Computed values

KZnPO4 (space group P21), (101) slab | DFT (r2SCAN) | specific surface energy 0.5 J/m²
Na3Ag3W2O6F6 (space group R-3), (0001) surface | r2SCAN+rVV10 | specific surface energy 0.6 J/m²
RbAgHfTe3 (space group P21/m) | r2SCAN+rVV10 | calculated band-gap energy 0.4 eV
Hf2CBi (space group P63/mmc) | DFT (r2SCAN) | volume 18 Å³/atom
ScS (space group P63/mmc) | DFT (r2SCAN) | magnetization M 0.0 Bohr magnetons per atom
BaPdS2 (space group Cmcm) | r2SCANh | calculated band-gap energy 1.1 eV
Hf4SiC2 (space group Cmcm) | DFT (r2SCAN) | elongation of the equilibrium morphology 1.09 | flatness of the Wulff polyhedron 1.03 | fraction of the Wulff shape covered by the predominant {hkl} family 52.6 % | weighted surface energy γ̄ (Wulff shape) 2.09 J/m² | E_form (5 nm NP) -0.625 eV/atom | sphericity of the Wulff shape 0.89
In3AsSe3 (space group Cm) | a fit to the RPA's screening (on r2SCAN's bands) | range-separation parameter μ 1.15 Å⁻¹
Ga2GeSe (space group I-42d) | hybrid DFT (HSE06) | calculated direct band gap 1.27 eV | calculated Eg (with SOC) 1.16 eV
Hg2Ge2AsP3 (space group C2), C interstitial | the study of a defect (r2SCAN, against HSE06's band edges) | mid-gap defect formation energy in the most favourable chemical-potential limit 3.75 eV | ΔEf of the interstitial (EF at mid-gap, μ of the pure element) 3.75 eV
FeCo6Ga5 (space group P-3m1), (11-20) slab | DFT (r2SCAN) (remark: on (11−20), next to Co and Fe) | dissociative chemisorption energy of N2 with fragments on neighbouring sites at the r²SCAN level -0.62 eV
Sb3Se4 (space group C2/m), (001) surface | r2SCAN+D4 | specific surface energy 0.1 J/m²
SrLa3ReSi5O18 (space group P1) | DFT (r2SCAN) | magnetization M 0.0 Bohr magnetons per atom
LaAg5F8 (space group I-4m2) | HSEsol | volume 15 Å³/atom
Sr3Cu2Ga3 (space group C2/m) | DFT (r2SCAN) | crystallographic density Dx 4.94 g/cm³ | E_hull (compound itself excluded from the hull) 59 meV/atom | crystal binding energy relative to isolated atoms 3.04 eV/atom | Fermi-level density of states 0.49 per eV per atom
Y24Al7ReO48 (space group P1) | DFT (r2SCAN) | E_f -3.6 eV/atom
MnGe2Te4 (space group R-3m) | r2SCAN+rVV10 | E_exf per unit area 21.27 meV/Å^2
GaSb2Te2Cl4 (space group P-1), (10-1) slab | the study of adsorption in HSE06 (starting from r2SCAN+rVV10's structures) | HSE06 adsorption energy of CO -0.10 eV
CdAlSbTe (space group Pmn21) | hybrid DFT (HSE06) | calculated band-gap energy 1.8 eV
ZrMo2O8 (space group C2/c) | HSEsol | magnetization M 0.0 Bohr magnetons per atom
AuBiSb (space group C2) | r2SCAN+rVV10 | calculated band-gap energy 0.0 eV
PbBi16O19(SO3)7 (space group P1) | hybrid DFT (HSE06) | calculated direct band gap 2.88 eV | calculated Eg (with SOC) 2.62 eV | crystallographic density Dx 7.41 g/cm³ | E_hull (compound itself excluded from the hull) 142 meV/atom
Si2ON2 (space group Cmc21) | RPA on RPBE's orbitals, for r2SCAN's lowest face | surface energy in the random phase approximation 2.09 J/m²
SrS3 (space group Aea2) | HSEsol | calculated direct band gap 1.96 eV | calculated Eg (with SOC) 1.96 eV | crystallographic density Dx 3.15 g/cm³ | E_hull (compound itself excluded from the hull) 22 meV/atom